crystal & symmetry & system & method & remark & formation energy [eV/atom] & observed \\
\hline
cubic PbTiO3 & Pm-3m & started as Pm-3m & DFT (r2SCAN) & doubtful: it includes the strain energy of another functional's geometry & -2.50 & PbTiO3 (tetragonal, P4mm): formation enthalpy = -1145.2 kJ/mol (298 K) \\
AlBNSb & P$\bar{6}$m2 & - & PBE+D3 & - & 0.31 & - \\
Sb$_{2}$SSeI$_{2}$ & P2$_{1}$/m & - & PBE+D3(BJ) & - & -0.51 & - \\
In$_{3}$Ag$_{2}$ & P$\bar{3}$m1 & - & PET-OMat-S (machine-learned potential) & - & -0.01 & - \\
Ge$_{2}$SiC & Cm & - & MACE-MPA-0 (machine-learned potential) & - & 0.32 & - \\
GeF$_{2}$ & P2$_{1}$2$_{1}$2$_{1}$ & - & SCAN & doubtful: it includes the strain energy of another functional's geometry & -2.19 & formation enthalpy = -157.35 kcal/mol (298 K) \\
rock-salt SnAs & Fm-3m & - & AM05 & - & -0.08 & - \\
WSiC$_{2}$ & P3m1 & - & MACE-MPA-0 (machine-learned potential) & - & 0.09 & - \\
Pt$_{2}$Fe$_{5}$Ru & Cmmm & - & DFT (PBE) & - & -0.02 & - \\
GaIn$_{3}$Te$_{2}$Se$_{2}$ & P3m1 & - & r²SCAN+D3(BJ) & - & -0.53 & - \\
half-Heusler BiPdCe & - & - & DFT (PBE) & - & -0.84 & - \\
Mg6N2PSb & P4/mmm & - & DFT (PBEsol) & - & -0.74 & - \\
BO$_{2}$N & Pmm2 & - & PBE+D3 & doubtful: it includes the strain energy of another functional's geometry & -0.68 & - \\
InGaAsSb & Cm & - & DFT (r2SCAN) & doubtful: it includes the strain energy of another functional's geometry & -0.27 & - \\
Sn$_{2}$Hg$_{2}$Mn & Fmmm & - & vdW-DF-C09 & - & 0.07 & - \\
Sn$_{2}$PtCoBa & P4/nmm & - & DFT (PBE) & - & -0.48 & - \\
CuSe & - & 2D form & DFT (r2SCAN) & - & -0.07 & - \\
SbS$_{2}$F & P4$_{2}$/mmc & - & SevenNet-0 (machine-learned potential) & - & -0.20 & - \\
Th2Al & I4/mcm & - & SevenNet-l3i5 (machine-learned potential) & - & -0.24 & - \\
PtTiSi & Pnma & - & PBE+rVV10L & doubtful: it includes the strain energy of another functional's geometry & -1.02 & - \\
TiHfN$_{2}$ & P4/mmm & - & DFT (PBE) & - & -1.70 & - \\
Hg$_{5}$S$_{3}$Se$_{2}$ & R3m & - & DFT (PBEsol) & - & -0.18 & - \\
TiSnGe2O8 & Cmmm & - & SevenNet-0 (machine-learned potential) & - & -1.98 & - \\
W2SeTe3 & Pm & - & DFT (LDA) & doubtful: it includes the strain energy of another functional's geometry & -0.16 & - \\